{"compound": "the gas-phase ion-pair formation e⁻ + YOF → YO⁺ + F⁻ + e⁻", "method": "ωB97M-V//ωB97X-D3(BJ)", "remark": "not checked against measurements", "thermochemical reaction threshold ΔE(0 K) [eV]": 8.65}
{"compound": "electron-attachment-induced fragmentation of vapor-phase CH3CHF2 into CH3CF2⁻ and neutral H", "system": "parent molecule: 1,1-difluoroethane", "method": "CCSD(T)//ωB97X-D3(BJ)", "remark": "not checked against measurements", "thermochemical reaction threshold ΔE(0 K) [eV]": 3.57}
{"compound": "gas-phase dissociative electron attachment e⁻ + HfPh(OMe)3 → HfPh(OMe)2⁻ + OCH3", "method": "ωB97M-V//ωB97X-D3(BJ)", "remark": "not checked against measurements", "thermochemical reaction threshold ΔE(0 K) [eV]": 4.90}
{"compound": "gas-phase ion-pair formation e⁻ + SH(OiPr) → S(OiPr)⁺ + H⁻ + e⁻", "method": "CCSD(T)//ωB97X-D3(BJ)", "remark": "not checked against measurements", "thermochemical reaction threshold ΔE(0 K) [eV]": 10.99}
{"compound": "electron-attachment-induced fragmentation of vapor-phase CClBr3 into CBr3⁻ and neutral Cl", "method": "ωB97M-V//ωB97X-D3(BJ)", "remark": "not checked against measurements", "thermochemical reaction threshold ΔE(0 K) [eV]": 0.66}
{"compound": "capture of a free electron by vapor-phase C3F3 with dissociation to CF2C⁻ + CF", "system": "parent molecule: trifluoropropargyl radical", "method": "CCSD(T)//ωB97X-D3(BJ)", "remark": "not checked against measurements", "thermochemical reaction threshold ΔE(0 K) [eV]": 2.90}
{"compound": "the gas-phase dissociative electron attachment e⁻ + SnMe3(iPr) → SnMe2(iPr) + CH3⁻", "method": "B2GP-PLYP-D3(BJ)//ωB97X-D3(BJ)", "remark": "not checked against measurements", "thermochemical reaction threshold ΔE(0 K) [eV]": 2.96}
{"compound": "gas-phase dissociative electron attachment e⁻ + Ti(C5Me5)(OMe)3 → Ti(C5Me5)(OMe)2⁻ + OCH3", "method": "PBE0-D3(BJ)//ωB97X-D3(BJ)", "remark": "not checked against measurements; a ground state's spin is unsure", "thermochemical reaction threshold ΔE(0 K) [eV]": 3.62}
{"compound": "reaction TiCl(OH)2(g) + e⁻ → Ti(OH)2(g) + Cl⁻(g)", "method": "CCSD(T)//ωB97X-D3(BJ)", "remark": "not checked against measurements", "thermochemical reaction threshold ΔE(0 K) [eV]": 1.41}
{"compound": "capture of a free electron by vapor-phase MoBr(CO) with dissociation to MoBr⁻ + CO", "method": "r2SCAN-D4//ωB97X-D3(BJ)", "remark": "not checked against measurements", "thermochemical reaction threshold ΔE(0 K) [eV]": 0.34}
{"compound": "gas-phase ion-pair formation e⁻ + RhMe(CO)2 → RhMe(CO)⁻ + CO⁺ + e⁻", "method": "ωB97M-V//ωB97X-D3(BJ)", "remark": "not checked against measurements", "thermochemical reaction threshold ΔE(0 K) [eV]": 14.20}
{"compound": "formation of rearranged As(CF3)⁺ from As(CF3)2 by electron impact in the gas phase (other products: CF3 + 2e⁻)", "method": "ωB97M-V//ωB97X-D3(BJ)", "remark": "not checked against measurements", "thermochemical reaction threshold ΔE(0 K) [eV]": 11.09}
{"compound": "gas-phase dissociative electron attachment e⁻ + SiMe3(O2CH) → SiMe2(O2CH)⁻ (rearranged) + CH3", "method": "B2GP-PLYP-D3(BJ)//ωB97X-D3(BJ)", "remark": "not checked against measurements", "thermochemical reaction threshold ΔE(0 K) [eV]": 2.48}
{"compound": "reaction SeHBr(g) + e⁻ → SeH(g) + Br⁻(g)", "method": "ωB97M-V//ωB97X-D3(BJ)", "remark": "not checked against measurements", "thermochemical reaction threshold ΔE(0 K) [eV]": -1.24}
{"compound": "gas-phase EI fragmentation pathway RuCl(CO)4 + e⁻ → [RuCl(CO)3]⁺ + CO + 2e⁻", "method": "ωB97M-V//ωB97X-D3(BJ)", "remark": "not checked against measurements", "thermochemical reaction threshold ΔE(0 K) [eV]": 8.95}
{"compound": "the gas-phase dissociative ionization e⁻ + EtPO3H2 → CH3CH2PO2OH + H⁺ + 2 e⁻", "system": "parent molecule: ethylphosphonic acid", "method": "ωB97M-V//ωB97X-D3(BJ)", "remark": "not checked against measurements", "thermochemical reaction threshold ΔE(0 K) [eV]": 18.30}
{"compound": "gas-phase dissociative electron attachment e⁻ + SiF(OEt) → SiF⁻ + OEt", "method": "B2GP-PLYP-D3(BJ)//ωB97X-D3(BJ)", "remark": "not checked against measurements; a structure keeps a stray imaginary mode", "thermochemical reaction threshold ΔE(0 K) [eV]": 4.19}
{"compound": "electron-impact cracking of RhCl(NH2) gas to Rh(NH2)⁺ + Cl + 2e⁻", "method": "PBE0-D3(BJ)//ωB97X-D3(BJ)", "remark": "not checked against measurements; a ground state's spin is unsure", "thermochemical reaction threshold ΔE(0 K) [eV]": 10.85}
{"compound": "the gas-phase dissociative ionization e⁻ + Hf(GeH3)Cl3 → HfCl3⁺ + GeH3 + 2 e⁻", "method": "r2SCAN-D4//ωB97X-D3(BJ)", "remark": "not checked against measurements", "thermochemical reaction threshold ΔE(0 K) [eV]": 10.33}
{"compound": "V⁻ formation from gaseous V(OH) by electron attachment with loss of neutral OH", "method": "B2GP-PLYP-D3(BJ)//ωB97X-D3(BJ)", "remark": "not checked against measurements", "thermochemical reaction threshold ΔE(0 K) [eV]": 3.92}
{"compound": "the gas-phase dissociative ionization e⁻ + GaMe3 → GaMe2⁺ + CH3 + 2 e⁻", "method": "PBE0-D3(BJ)//ωB97X-D3(BJ)", "remark": "not checked against measurements", "thermochemical reaction threshold ΔE(0 K) [eV]": 9.04}
{"compound": "gas-phase electron-impact dissociative ionization IrO2H + e⁻ → H⁺ + IrO2 + 2e⁻", "method": "B2GP-PLYP-D3(BJ)//ωB97X-D3(BJ)", "remark": "not checked against measurements", "thermochemical reaction threshold ΔE(0 K) [eV]": 17.05}
{"compound": "gas-phase dissociative electron attachment e⁻ + SiPhF3 → SiF3⁻ + Ph", "method": "PBE0-D3(BJ)//ωB97X-D3(BJ)", "remark": "not checked against measurements", "thermochemical reaction threshold ΔE(0 K) [eV]": 2.24}
{"compound": "gas-phase electron-impact dissociative ionization RhFCl + e⁻ → F⁺ + RhCl + 2e⁻", "method": "B2GP-PLYP-D3(BJ)//ωB97X-D3(BJ)", "remark": "not checked against measurements", "thermochemical reaction threshold ΔE(0 K) [eV]": 21.27}